{"formula": "Mo(110) (clean)", "case": "band of the skeletal bend at CH bonded to two C and Ru (mixed with the bend of CH bonded to two C and Ru; skeletal bend at Ru bonded to five C and four Mo; the higher in wavenumber of 2 such; 2 modes per cell) at the reacting site after the step RuCp2 → Ru(C5H5)* + C5H5*, A_cell = 1.1 nm²", "xc": "r2SCAN+rVV10", "remark": "such values missed their lab check in r2SCAN+rVV10; the product may have lower forms", "mean harmonic wavenumber weighted by IR intensity [cm-1]": 837}
{"formula": "hydroxylated α-Al2O3(0001) surface with 15.3 bridging OH groups per nm²", "case": "band of the bend of OH bonded to two Al (one mode per cell) at the reacting site before the step O-MoCl4* + H2O → O-MoCl3(OH)* + HCl (earlier: MoCl5 binds at O-H and loses Cl as HCl), A_cell = 1.4 nm²", "xc": "r2SCAN+rVV10", "remark": "such values missed their lab check in r2SCAN+rVV10", "harmonic frequency [cm-1]": 880, "harmonic frequency ω of the deuterated analog (D for H) [cm-1]": 706}